Task: estimate the PBE result for WMoIrPt (space group Pmm2).
Answer: density of states within about 0.2 eV of the Fermi energy 0.520 states/eV per atom, Fermi velocity averaged over the Fermi surface 5.212 10⁵ m/s, Voigt–Reuss–Hill shear modulus 174.3 GPa, E$_{VRH}$ 439.6 GPa, Poisson's ratio (Hill) 0.261 and polycrystalline P-wave velocity 5.447 km s⁻¹

Q: What does PBEsol give for GeVCSn (space group P3m1, No. 156) (with the lattice vectors of GeTaCSn)?
A: The density of states within about 0.2 eV of the Fermi energy is 0.776 states/eV per atom, the Fermi velocity averaged over the Fermi surface is 2.602 10⁵ m/s, the spin polarization around the Fermi energy is 45.15 % and the maximum site-projected spin moment is 1.207 μB.

Task: estimate the vdW-DF result for Sr$_{2}$CuO$_{4}$ (space group I4/mmm, No. 139) ([001] axis strained uniaxially by -3%) (remark: doubtful).
Answer: density of states within about 0.2 eV of the Fermi energy 0.565 states/eV per atom

Task: estimate the PBE result for Nb$_{3}$Mo$_{3}$AgAl (space group Pmm2, No. 25).
Answer: density of states within about 0.2 eV of the Fermi energy 1.086 states/eV per atom

Q: What does optB86b-vdW give for CoPtNi2 (space group C2/m)?
A: The density of states within about 0.2 eV of the Fermi energy is 1.311 states/eV per atom, the Fermi velocity averaged over the Fermi surface is 2.487 10⁵ m/s, the spin polarization around the Fermi energy is -72.08 % and the maximum site-projected spin moment is 1.728 μB.

Q: What does PBE give for FeNiBP (space group Pm) (at 6 GPa)?
A: The density of states within about 0.2 eV of the Fermi energy is 0.642 states/eV per atom.

Task: estimate the LDA result for B2 TaRu.
Answer: density of states within about 0.2 eV of the Fermi energy 1.428 states/eV per atom and Fermi velocity averaged over the Fermi surface 3.470 10⁵ m/s

Q: What does LDA (VWN) give for a 2D sheet of molybdenum ditelluride (uniaxially strained by +6% along a shortest lattice vector, transverse dimensions unchanged) (remark: doubtful)?
A: The density of states within about 0.2 eV of the Fermi energy is 0.173 states/eV per atom.

Task: estimate the LDA result for Sb2SeTe2 (space group R-3m) (on the lattice of Ga2SeTe2) (remark: doubtful).
Answer: density of states within about 0.2 eV of the Fermi energy 0.063 states/eV per atom

Q: What does optB86b-vdW give for CoPtAl2 (space group P4/mmm)?
A: The density of states within about 0.2 eV of the Fermi energy is 0.362 states/eV per atom, the Fermi velocity averaged over the Fermi surface is 6.179 10⁵ m/s, the spin polarization around the Fermi energy is 15.64 % and the maximum site-projected spin moment is 0.758 μB.

Task: estimate the SCAN result for La$_{2}$PtZn (space group P4/mmm, No. 123).
Answer: density of states within about 0.2 eV of the Fermi energy 0.739 states/eV per atom and Fermi velocity averaged over the Fermi surface 4.568 10⁵ m/s

Task: estimate the PBEsol result for NbCrSe$_{2}$ (space group P-6m2, No. 187) (remark: not the ground state).
Answer: density of states within about 0.2 eV of the Fermi energy 0.395 states/eV per atom, Fermi velocity averaged over the Fermi surface 3.468 10⁵ m/s, spin polarization around the Fermi energy 37.49 % and maximum site-projected spin moment 3.429 μB

Q: What does PBEsol give for TlBi (space group Pm-3m, No. 221) (at 1 GPa)?
A: The density of states within about 0.2 eV of the Fermi energy is 0.547 states/eV per atom and the Fermi velocity averaged over the Fermi surface is 11.70 10⁵ m/s.

Q: What does LAK give for Pd$_{3}$AuSn$_{2}$ (space group P-3m1, No. 164) ([1-100] axis strained uniaxially by +2%)?
A: The density of states within about 0.2 eV of the Fermi energy is 0.341 states/eV per atom.

Q: What does WC give for Zn3TlPAs2 (space group P-6m2)?
A: The density of states within about 0.2 eV of the Fermi energy is 0.466 states/eV per atom.

Q: What does PBE give for CrTiZrN$_{3}$ (space group Imm2, No. 44)?
A: The density of states within about 0.2 eV of the Fermi energy is 0.356 states/eV per atom, the spin polarization around the Fermi energy is -17.21 % and the maximum site-projected spin moment is 2.118 μB.